{"formula": "structurally rearranged NH2- and NH-functionalized amorphous Si3N4 that has adsorbed 5.2 HF molecules per square nanometer", "case": "1.16 nm² cell", "xc": "r²SCAN+rVV10", "remark": "a rebuilt layer, which a real surface needn't reach; one patch of a glass that a learned potential made", "HOMO level of the slab's upper half relative to vacuum [eV]": -5.62, "E_LUMO − E_vac for the upper half of the slab [eV]": -0.95}
{"formula": "bare Si0.5Ge0.5(100), with buckled dimers (p(2×2))", "case": "1.23 nm² cell", "xc": "HSE06//r²SCAN+rVV10", "remark": "one random arrangement of the alloy", "HOMO level of the slab's upper half relative to vacuum [eV]": -5.42, "E_LUMO − E_vac for the upper half of the slab [eV]": -4.61}
{"formula": "restructured a-Al2O3 with F after substituting 2 F for each of 3.6 O atoms per nm²", "case": "1.11 nm² cell", "xc": "r²SCAN+rVV10", "remark": "a rebuilt layer, which a real surface needn't reach; one patch of a glass that a learned potential made", "HOMO level of the slab's upper half relative to vacuum [eV]": -9.21, "E_LUMO − E_vac for the upper half of the slab [eV]": -3.46}
{"formula": "a rearranged form of fluorinated wurtzite ZnO(10-10), with F, after replacing 0.7 O per nm² by 2 F each", "case": "1.34 nm² cell", "xc": "HSE06//r²SCAN+rVV10", "remark": "a rebuilt layer, which a real surface needn't reach", "HOMO level of the slab's upper half relative to vacuum [eV]": -8.42, "E_LUMO − E_vac for the upper half of the slab [eV]": -5.14}
{"formula": "surface-hydroxylated hexagonal La2O3(0001) with a rearranged, OH-bearing structure, after replacement of 5.0 × 10¹⁴ OH/cm² with Cl", "case": "1.20 nm² cell", "xc": "HSE06//r²SCAN+rVV10", "remark": "a rebuilt layer, which a real surface needn't reach", "HOMO level of the slab's upper half relative to vacuum [eV]": -7.30, "E_LUMO − E_vac for the upper half of the slab [eV]": -2.22}
{"formula": "initially bare GaN(10-10), after adsorbing 9.1 HF per nm²", "case": "0.99 nm² cell", "xc": "HSE06//r²SCAN+rVV10", "remark": "a rebuilt layer, which a real surface needn't reach", "HOMO level of the slab's upper half relative to vacuum [eV]": -7.20, "E_LUMO − E_vac for the upper half of the slab [eV]": -2.72}
{"formula": "hydroxylated β-Ga2O3(010), with 5.8 terminal OH and 5.8 bridging OH per nm²", "case": "1.37 nm² cell", "xc": "r²SCAN+rVV10", "HOMO level of the slab's upper half relative to vacuum [eV]": -6.92, "E_LUMO − E_vac for the upper half of the slab [eV]": -3.46}
{"formula": "hydroxylated m-ZrO2(-111) (4.5 bridging OH nm⁻²) after exchange of 1.5 OH nm⁻² for Cl", "case": "1.33 nm² cell", "xc": "r²SCAN+rVV10", "HOMO level of the slab's upper half relative to vacuum [eV]": -7.00, "E_LUMO − E_vac for the upper half of the slab [eV]": -2.71}